AuAl$_8$ intermetallic [I4/mmm, tetragonal], (001) facet, 4.0 Å film / MGGAC / DOS near E$_F$ (about ±0.2 eV) 0.437 states/eV per atom
V$_2$In intermetallic [I4/mmm, tetragonal] / HSE06 / DOS near E$_F$ (about ±0.2 eV) 0.447 states/eV per atom / Fermi velocity averaged over the Fermi surface 5.391 10⁵ m/s
NaCl-type GdBi (001) surface, 12.6 Å film / PBEsol / DOS near E$_F$ (about ±0.2 eV) 0.429 states/eV per atom / DOS spin polarization near E$_F$ -55.97 % / maximum local spin moment 6.785 Bohr magnetons
CaNi$_4$Sb$_2$ (calcium nickel antimonide) [P4$_2$/mnm, tetragonal], (001) facet, 9.8 Å film / PBEsol / DOS near E$_F$ (about ±0.2 eV) 0.972 states/eV per atom
ScTi2Zn6 [P6/mmm] / OFR2 / DOS near E$_F$ (about ±0.2 eV) 0.801 states/eV per atom
AgInSn$_3$ intermetallic [C2/m, monoclinic] / LDA / DOS near E$_F$ (about ±0.2 eV) 0.465 states/eV per atom
FeRh$_5$Pt$_4$ intermetallic [P4/mmm, tetragonal], (101) facet, 10.7 Å film / r2SCAN (remark: not the ground state; doubtful) / DOS near E$_F$ (about ±0.2 eV) 1.329 states/eV per atom / DOS spin polarization near E$_F$ 4.43 % / maximum local spin moment 3.445 Bohr magnetons
Ir$_3$Rh intermetallic [Pm$\bar{3}$m, cubic], (111) facet, 8.8 Å film / r2SCAN (remark: doubtful) / DOS near E$_F$ (about ±0.2 eV) 1.099 states/eV per atom